Simulation summary

NaSc₂BiO₆ [R3, No. 146], at 8 GPa
functional: r2SCAN+rVV10
volume: 12 Å³/atom

Cs5AuO2Se [P4/mmm]
functional: DFT (PBEsol)
K0: 22 GPa

Cu5Sb [C2/m]
functional: DFT (PBEsol)
formation energy per atom: 0.1 eV per atom

Mg₃ScAg₄ [P4/mmm, No. 123]
functional: hybrid DFT (HSE06)
DOS near EF (about ±0.2 eV): 0.371 states/eV per atom

RbKAgNbO₄ [I-4, No. 82]
functional: hybrid DFT (HSE06)
ρ: 3.939 g/cm3
mean nearest-neighbor separation: 2.135 Å
lattice parameter a: 5.642 Å
lattice parameter c: 10.31 Å
mean K–neighbor distance (4 nearest neighbors): 2.718 Å
mean Rb–neighbor distance (4 nearest neighbors): 2.768 Å

Li₂BiAsO₆ [C2, No. 5]
functional: sX-LDA
calculated Eg: 3.5 eV

Cu₄Ni₂Sn₃Sb₃ [R32, No. 155], +3% biaxial strain in the (11-20) plane
functional: DFT (PBEsol)
remark: doubtful
ΔE vs. the undeformed cell: 13.76 meV per atom

BiSb₃S₆ [Cm, No. 8], at 1.5 GPa
functional: PET-OMAD-S+D3(BJ) (machine-learned potential)
volume: 22 Å³/atom

Ag₂InGaO₄ [Pnnm, No. 58]
functional: DFT (r2SCAN)
CBM effective mass: 0.32 m₀

Al₄P₂AsSb [Amm2, No. 38], +1.5% biaxial strain in the (001) plane
functional: GFN1-xTB (tight binding)
volume: 22 Å³/atom

BaSr5SSe3Te2 [Cm]
functional: DFT (PBEsol)
volume: 32 Å³/atom

Mo₃Rh₂Pt [P4/mmm, No. 123]
functional: HSE12s
volume: 14 Å³/atom